{"formula": "low-cristobalite SiO₂(101) carrying 4.9 single silanol (≡Si–OH) sites per nm²", "case": "etch step (*O)2TiF2 + HCl(g) → (*O)TiClF2 + *OH (HCl breaking the Ti-O back bond; once the site has reacted with 1 HF; Ti in place of the reacting Si atom; the site also has a dative bond to *OH), in-plane cell area of 1.63 nm²", "xc": "rev-vdW-DF2//r2SCAN+rVV10", "remark": "not checked against measurements; other bonds change too", "ΔE_r for the best of the sites examined (separated reactants to product) [eV]": -0.28}
{"formula": "am-InGaZnO₄", "case": "11 O atoms (those within 4 Å of the defect) at an O vacancy (charge 0; the missing O was bonded to 2 In and 2 Zn; nearest metals In at 1.7 Å, Zn at 1.8 Å, In at 2.4 Å, Ga at 3.0 Å and Zn at 3.5 Å)", "xc": "r2SCAN", "remark": "not checked against measurements; a learned potential made the glass; includes a lasting rearrangement of the glass", "initial-state contribution to the mean oxygen 1s binding-energy shift from the same atoms in the absence of the defect [eV]": -0.17}
{"formula": "F-43m GaAs host with silicon incorporated at 3.12% of the arsenic lattice positions (6.9×10²⁰ cm⁻³)", "case": "neutral dopants in a periodic supercell, undoped r2SCAN lattice parameters, without SOC", "xc": "r2SCAN", "remark": "not checked against measurements", "E_VBM − E_F (pristine host, rigid bands, equal hole concentration) [eV]": 0.225, "DOS(E_F) of the pristine host under equivalent rigid-band hole doping [per eV per cm³]": 4.7e+21}
{"formula": "the gas-phase reaction Y(tBu)3 → YH(tBu)2 + Me2C=CH2", "xc": "transition-state theory on r2SCAN-D4//PBE0-D3(BJ)", "remark": "not checked against measurements; the saddle lies below the separated products", "lg(k∞/s⁻¹) at T = 200 °C": 7.9, "lg(k∞/s⁻¹) at T = 300 °C": 8.9, "lg(k∞/s⁻¹) at T = 400 °C": 9.5}
{"formula": "gaseous Mn(O2CH)2", "case": "name: bis(formato)manganese", "xc": "binary-encounter-Bethe (BEB) theory on Hartree-Fock orbitals with an ωB97M-V threshold", "remark": "not checked against measurements; Hartree-Fock's electronic state may differ from DFT's", "total ionisation cross section σ_ion for 100 eV electrons [Å²]": 11.7, "total ionisation cross section σ_ion for 200 eV electrons [Å²]": 10.4, "total ionisation cross section σ_ion for 500 eV electrons [Å²]": 6.70, "total ionisation cross section σ_ion for 1000 eV electrons [Å²]": 4.23}
{"formula": "c-elemental silicon", "case": "gallium substitutional neighboring a selenium substitutional, charge +1, atom: Se with 3 Si at 2.46 to 2.47 Å and 1 Ga at 2.65 Å, part of the defect", "xc": "PBEsol ΔSCF on r2SCAN geometries", "remark": "such values missed their lab check, which had only other elements; one k-point can split like atoms by about 0.3 eV; less sure, as charge may have moved towards the hole", "ΔE_B(Se 3d) relative to Se_Si (q = 0) [eV]": 0.71}
{"formula": "aqueous cleavage of the Si-C bond of Si(OH)3-CH2SiH3 (a cluster model of SiC or SiCO) by water (helped by NH3)", "case": "plus 3 explicit H2O, etchant conc. 1 M, proceeding associatively", "xc": "ωB97M-V/SMD//B3LYP-D4", "remark": "this method missed its lab check", "free energy of the pre-reaction complex with respect to the isolated reactants at 25 °C [kJ/mol]": 19.6, "Gibbs free energy of the first transition state (Si-O bond formation and H transfer) relative to the separated reactants at 25 °C [kJ/mol]": 67.0, "free energy ΔG of the reaction intermediate referenced to infinitely separated reactants (adduct, 25 °C) [kJ/mol]": 61.6, "ΔG‡(TS2) with respect to the separated reactants for Si–C scission with H transfer at 25 °C [kJ/mol]": 134.7, "free energy of the product complex with respect to the isolated reactants at 25 °C [kJ/mol]": -67.7}
{"formula": "gaseous InMe(nPr)", "case": "name: methyl(propyl)indium", "xc": "CCSD(T)//ωB97X-D3(BJ)", "remark": "not checked against measurements", "vertical ionisation energy (VIE) [eV]": 6.61, "IP_ad [eV]": 5.69, "VEA [eV]": 0.88, "EA_ad [eV]": 1.33, "E(neutral) − E(anion) at the anion's equilibrium geometry [eV]": 1.54}
{"formula": "Ge_W in free-standing monolayer 2H-WSe₂", "xc": "r2SCAN+rVV10", "remark": "a lower bound, as the guest's own compounds aren't counted; not checked against measurements", "E_form of the neutral defect, W-rich, Ge reference: diamond-structure bulk [eV]": 4.25, "E_form of the neutral defect, Se-rich, Ge reference: diamond-structure bulk [eV]": 2.63}
{"formula": "wurtzite zinc monoxide", "case": "indium at the zinc position neighboring the zinc vacancy, at the global minimum of its migration energy profile", "xc": "r2SCAN", "remark": "a rival form or path lies close; not checked against measurements", "P_min (q = -1, E_F at VBM), lowest principal value of the elastic dipole tensor P_ij (P > 0 for expansion) [eV]": -2.0, "elastic dipole tensor, middle principal component, q = -1, E_F at VBM, positive if the defect expands the lattice [eV]": 5.5, "largest principal value of the elastic dipole tensor in charge state -1 with the Fermi level at the VBM (positive for lattice expansion) [eV]": 5.7}
{"formula": "β-Si3N4", "sg": "P63/m", "case": "C on Si's site next to interstitial O, charge -2, C1 symmetry, local vibrational mode: the highest of 2 found about its light atoms, shared by the defect's O and C", "xc": "r2SCAN", "remark": "further local modes may be missing", "wave number within the harmonic approximation [1/cm]": 1648, "vibrational frequency in the harmonic approximation with the defect's C labelled as ¹³C rather than ¹²C [1/cm]": 1609, "harmonic LVM frequency with the defect's ¹⁶O replaced by ¹⁸O [1/cm]": 1614}
{"formula": "iridium monosilicide (IrSi)", "sg": "Pnma, #62", "case": "carbon interstitial migration", "xc": "PBEsol on rescaled r2SCAN geometries", "remark": "not checked against measurements", "classical (100) in-plane migration barrier (no ZPE) [eV]": 1.47, "ZPE-corrected (100) in-plane migration barrier (ZPE from r2SCAN) [eV]": 1.45}
{"formula": "monoclinic HfO2", "sg": "P21/c", "case": "B on Hf's site, charge 0, spin 1/2, about C1 symmetry, nucleus: Hf with 7 O at 2.02 to 2.35 Å, 2.11 Å from the atom with the most spin", "xc": "DD-PBE0 on HSE06 geometries", "remark": "the isotropic part lacks core polarization", "¹⁷⁷Hf Fermi contact hyperfine interaction [MHz]": -32.5, "axial part (A∥ − A_iso)/2 of the ¹⁷⁷Hf hyperfine tensor [MHz]": 1.09}
{"formula": "cubic boron nitride", "case": "interstitial nitrogen, charge +1, spin 1, about D2d symmetry, nucleus: N with 1 N at 1.24 Å and 2 B at 1.49 Å, part of the defect and with the most spin, mean of 2 alike", "xc": "r2SCAN on HSE06 geometries", "¹⁴N quadrupole coupling constant e²qQ/h [MHz]": -1.54, "Voronoi atomic spin population ρ [electrons]": 0.727}
{"formula": "hafnium zirconate (HfZrO₄)", "sg": "Pc, #7", "case": "oxygen vacancy neighboring the oxygen vacancy, ordered phase of the alloy, minimum-energy defect configuration at each q", "xc": "HSE06", "remark": "the pair may not be bound; an unsure charge correction; its two charges lie on unlike sites or axes; not checked against measurements", "d(E_T − E_V)/dp, +4/+2 level [meV/GPa]": -6, "pressure derivative of the (+4/+2) level depth below the conduction-band minimum [meV/GPa]": 16}
{"formula": "SiHCH₃* dissociation to SiCH₃* + H* over the hexagonal MoSi₂(101̄1) surface with Si termination", "xc": "harmonic transition-state theory on RPBE//rev-vdW-DF2", "remark": "no saddle was found on the path", "log10(k_f/s⁻¹) at 200 °C": 13.0, "log10(k_f/s⁻¹) at 300 °C": 13.1, "log10(k_f/s⁻¹) at 400 °C": 13.1, "log10 of the backward rate constant in site⁻¹ s⁻¹ at 300 °C and unit coverages": 8.7}
{"formula": "hydrogen-passivated germanium (110) surface", "case": "reaction BCl3(g) + H* → BCl2* + HCl(g) (exchange with a surface group; the two bonds swap partners) at a surface Ge atom, surface supercell of 1.36 nm²", "xc": "HSE06-D3(BJ)//r2SCAN+rVV10", "remark": "not checked against measurements", "reactant adsorption energy (negative if bound) [eV]": -0.37, "reaction energy ΔE, separated reactants → separated products [eV]": 0.59, "reaction energy excluding product desorption (separated reactants to adsorbed products) [eV]": 0.42, "product desorption energy [eV]": 0.17}
{"formula": "aqueous cleavage of the Si-Br bond of Si(SiH3)3-Br (a cluster model of silicon after a halogen's etch) by water (helped by NH4⁺)", "case": "plus 3 explicit H2O, etchant conc. 1 M, proceeding associatively", "xc": "ωB97M-V/SMD//B3LYP-D4", "remark": "this method missed its lab check", "free energy of the pre-reaction complex with respect to the isolated reactants at 25 °C [kJ/mol]": 29.9, "activation free energy from the separated reactants to the first transition state (Si–O bond formation) at 25 °C [kJ/mol]": 35.1, "free energy ΔG of the reaction intermediate referenced to infinitely separated reactants (adduct, 25 °C) [kJ/mol]": 20.9, "Gibbs free energy of TS2 (Si–Br bond cleavage with H transfer) relative to the separated reactants at 25 °C [kJ/mol]": 23.7, "free energy of the product complex with respect to the isolated reactants at 25 °C [kJ/mol]": 11.9}
{"formula": "C₇H₄O₃²⁻(aq)", "case": "singlet; ligand, in any protonation state: salicylate", "xc": "B3LYP-D4/C-PCM with no outer waters", "zero-point energy (ZPE) [kJ/mol]": 245.5}
{"formula": "ZrO₂ in non-crystalline form", "case": "reaction Zr-O + H2O → Zr-OH + H-O of one molecule with one Zr-O bond, for one 2.02 Å Zr–O linkage taken as typical, its attacked Zr starting with 7 bonds to O and its outgoing O with 3 to Zr at 107° and 145° to the linkage, once the molecule has reacted", "xc": "r2SCAN+rVV10", "remark": "a learned potential made the glass; other bonds change too; the attacked bond doesn't fully break", "Bader atomic charge Q of the attacked zirconium centre [e]": 2.67, "net atomic charge of the leaving O from Bader analysis [e]": -1.33, "q_Bader(O of the molecule) [e]": -1.30, "Bader charge on the transferred H atom [e]": 0.68}
{"formula": "reaction Al(CH3CH(CH2)CH3)3* → Al(CH3CH(CH2)CH3)2* + CH3CH(CH2)CH3* on Al/Ni-terminated NiAl(110) precovered with 1.8 (Cp) per nm²", "case": "A = 1.64 nm²", "xc": "harmonic transition-state theory on RPBE//rev-vdW-DF2", "remark": "the saddle has no imaginary mode on a rigid slab; getting through the layer probably has a higher barrier; may be too fast, as any rise to the separated fragments isn't counted", "log10 of the reactive sticking coefficient at 300 °C, neglecting site blocking by the layer": -20.6}
{"formula": "the reaction MoCl5* → MoCl4* + Cl* on Mo(110) precovered with 10.7 O per nm²", "case": "1.12 nm² cell", "xc": "optB88-vdW//rev-vdW-DF2", "remark": "this method puts whole depositions too far uphill; the layer rearranges into a higher form than its reference, and a lower one may exist; it may split as it lands; a ligand has nearly left the adsorbed molecule; the layer has a lower arrangement that the search missed", "reaction energy for separately adsorbed reactants and products [eV]": -1.50}
{"formula": "an isolated pair of neutral Ta and Tl atoms", "case": "lowest electronic state found, classical scattering by the repulsive part of the potential, by centre-of-mass energy", "xc": "scalar-relativistic PBE0", "remark": "not checked against measurements", "MTCS at 100 eV [Å²]": 5.85, "MTCS at 300 eV [Å²]": 3.81, "MTCS at 1000 eV [Å²]": 2.26, "MTCS at 3000 eV [Å²]": 1.32}
{"formula": "0.25 ML O(hcp)/Ru(0001) in the (2×2) phase", "case": "reaction aniline → NHPh* + H* (by N-H scission, on the surface's metal atoms), cell footprint 1.01 nm², gas pressure set to 10 Pa", "xc": "transition-state theory on rev-vdW-DF2//r2SCAN+rVV10", "remark": "this method missed its lab check on sticking probabilities; with estimated vibrations", "log10 of the rate constant from the adsorbed state in s⁻¹ at 250 °C": 0.4}
{"formula": "free pair of neutral selenium and tin atoms", "case": "lowest electronic state found, head-on collision, vs. center-of-mass energy", "xc": "scalar-relativistic PBE0", "remark": "not checked against measurements", "r_min at 1 eV [Å]": 1.811, "r_min at 3 eV [Å]": 1.751, "r_min at 10 eV [Å]": 1.616, "r_min at 30 eV [Å]": 1.414, "r_min at 100 eV [Å]": 1.144, "r_min at 300 eV [Å]": 0.907}
{"formula": "reaction Ti(NH)I* + H* → Ti(NH)* + HI* on the N/Ti-terminated TiN(100) surface", "xc": "optB88-vdW//rev-vdW-DF2", "remark": "this method puts whole depositions too far uphill", "reaction energy for separately adsorbed reactants and products [eV]": 2.63}
{"formula": "acid hydrolysis of the Si–N bond in the silicon nitride cluster model Si(NH₂)(OH)₂-NH₂ by H₃O⁺ in aqueous solution", "case": "plus 3 explicit H2O, etchant conc. 1 M, proceeding associatively", "xc": "ωB97M-V/C-PCM//B3LYP-D4", "remark": "this method missed its lab check", "free energy of the pre-reaction complex with respect to the isolated reactants at 25 °C [kJ/mol]": -26.8, "activation free energy from the separated reactants to the first transition state (Si–O bond formation) at 25 °C [kJ/mol]": -6.7, "Gibbs free energy of the first intermediate (adduct) relative to the separated reactants at 25 °C [kJ/mol]": -23.0, "free energy of intermediate 2 (an adduct) with respect to the isolated reactants at 25 °C [kJ/mol]": -2.5, "relative free energy ΔG of the adduct INT3 at 25 °C with the separated reactants as reference [kJ/mol]": -79.6, "ΔG‡ of TS4 (Si–N bond scission) measured from the separated reactants at 25 °C [kJ/mol]": -52.0}
{"formula": "CF₂ adsorbed on the clean Si-Co-Si-terminated CoSi₂(111) surface", "case": "adsorbed without dissociation, 0.91/nm²", "xc": "rev-vdW-DF2", "remark": "at best metastable, as a reacted form is lower in r2SCAN+rVV10", "shortest C_ads–Co_surf bond distance [Å]": 1.98}
{"formula": "a-In–Ga–Zn–O with cation ratio In:Ga:Zn = 1:4:1", "case": "Zn atom (bonded to 5 O; 3.47 Å from the defect) at an O vacancy (charge 0; the missing O was bonded to 3 Ga; nearest metals Ga at 1.5 Å, Ga at 1.7 Å, Ga at 2.3 Å, Ga at 3.1 Å and Zn at 3.1 Å)", "xc": "r2SCAN", "remark": "such values missed their lab check; a learned potential made the glass", "nuclear quadrupole coupling constant C_Q of ⁶⁷Zn [MHz]": -15.4, "asymmetry parameter of the nuclear quadrupole interaction": 0.30}
{"formula": "clean α-Al₂O₃(0001) surface", "case": "Zr atom (bonded to 4 N, and to 3 O of the surface) of intact adsorbed Zr(NMe2)4, at a coverage of 0.73/nm²", "xc": "r2SCAN+rVV10", "smallest bonded Zr–N distance [Å]": 2.11, "largest bond length d(Zr–N) [Å]": 2.35, "minimum adsorbate–substrate bond length d(Zr–O) [Å]": 2.37, "maximum Zr–O bond distance to the substrate [Å]": 2.40, "z coordinate relative to the highest non-hydrogen atom of the slab without adsorbate [Å]": 1.8}
{"formula": "rutile TiO2 with 1 Be for Ti and 1 O vacancy in 12 formula units", "case": "lowest arrangement found, stress-free, space group P1", "xc": "HSE06 on r2SCAN+rVV10 geometries", "remark": "not checked against measurements", "calculated band gap E_g [eV]": 3.61}
{"formula": "4H-SiC (112̄0) surface with the remaining sites H-covered", "case": "reaction SiHCl(g) → SiHCl* (addition to dangling bonds; the Si atom bridges the two sites) at two bonded surface atoms (bare Si and bare C), surface supercell of 1.07 nm²", "xc": "r2SCAN+rVV10", "remark": "this method missed its lab check on barriers; no saddle was found", "E_a (relative to the path's starting point) [eV]": 0.00}